r2SCAN predicts that Ga4N3As (P3m1) (+3% biaxial strain in the (10-10) plane) (remark: doubtful) has an E(ε) − E(0) of 18.84 meV atom⁻¹. PET-MAD-S 1.6+D3(BJ) (machine-learned potential) predicts that YHBr2 (P63/mmc, hexagonal) (+2.4% biaxial strain in the (0001) plane, other dimensions held) has an E(ε) − E(0) of 9.949 meV atom⁻¹ and a mean in-plane stress σ_∥ (positive = tensile) of 2.870 GPa. PET-OMat-S+D3(BJ) (machine-learned potential) gives WAlO4 (C2/m) (-1% biaxial strain in the (010) plane) (remark: doubtful) an E(ε) − E(0) of 2.589 meV atom⁻¹ and a mean in-plane stress σ_∥ (positive = tensile) of -3.953 GPa. r2SCAN50+SOC gives Ag2BaBr8 (I422, tetragonal) (+2% uniaxial strain along [110], other dimensions held) (remark: doubtful: it relaxed to a cell whose proportions differ from the given one's by over 8%) an E(ε) − E(0) of 1.027 meV atom⁻¹ and a uniaxial stress (+ tensile, − compressive) of 0.475 GPa. mBEEF gives Al3GaN3P (Amm2, orthorhombic) (-1.5% uniaxial strain along [010], other dimensions held) an E(ε) − E(0) of 2.518 meV atom⁻¹ and a uniaxial stress (+ tensile, − compressive) of -4.788 GPa. r2SCAN gives CdNa2STe (P3m1, trigonal) (+2.25% shear strain between [1-100] and [0001]) an E(ε) − E(0) of 0.623 meV atom⁻¹ and a shear stress component of 0.338 GPa. r2SCAN gives ordered Mg0.2Cd0.8Se (R3m, rhombohedral) (+1.2% biaxial strain in the (0001) plane) an E(ε) − E(0) of 2.189 meV atom⁻¹ and a mean in-plane stress σ_∥ (positive = tensile) of 1.020 GPa. PBEsol predicts that Ag2Sr2AsPO8 (Amm2, orthorhombic) (+1% uniaxial strain along [010]) has an E(ε) − E(0) of 0.436 meV atom⁻¹ and a uniaxial stress (+ tensile, − compressive) of 0.973 GPa. TM gives 2H delafossite CuYO2 (+2.4% shear strain between [11-20] and [1-100]) an E(ε) − E(0) of 1.634 meV atom⁻¹ and a shear stress component of 1.363 GPa. GFN1-xTB (tight binding) predicts that 3R-molybdenum diselenide (+1.5% uniaxial strain along [1-100]) has an E(ε) − E(0) of 1.609 meV atom⁻¹ and a uniaxial stress (+ tensile, − compressive) of 1.679 GPa. PBEsol predicts that SnCd3Se4 (I-42m, tetragonal) (-1% uniaxial strain along [100]) has an E(ε) − E(0) of 0.150 meV atom⁻¹ and a uniaxial stress (+ tensile, − compressive) of -0.155 GPa. LDA gives zinc-blende boron arsenide (-0.8% uniaxial strain along [110]) an E(ε) − E(0) of 0.880 meV atom⁻¹ and a uniaxial stress (+ tensile, − compressive) of -2.610 GPa. PBEsol predicts that Sc4Se3STe2 (C2, monoclinic) (-1% biaxial strain in the (010) plane) has an E(ε) − E(0) of 2.041 meV atom⁻¹ and a mean in-plane stress σ_∥ (positive = tensile) of -1.310 GPa. r2SCAN gives wurtzite zinc telluride (+1.12% shear strain between [0001] and [1-100]) an E(ε) − E(0) of 0.233 meV atom⁻¹ and a shear stress component of 0.235 GPa. rVV10 predicts that alpha-lead(II) oxide (+0.8% uniaxial strain along [100]) has an E(ε) − E(0) of 0.014 meV atom⁻¹ and a uniaxial stress (+ tensile, − compressive) of 0.028 GPa. SevenNet-0 (machine-learned potential) gives CuLa2LiO2S2 (P-4m2, tetragonal) (-1.6% biaxial strain in the (100) plane) an E(ε) − E(0) of 3.945 meV atom⁻¹ and a mean in-plane stress σ_∥ (positive = tensile) of -2.322 GPa.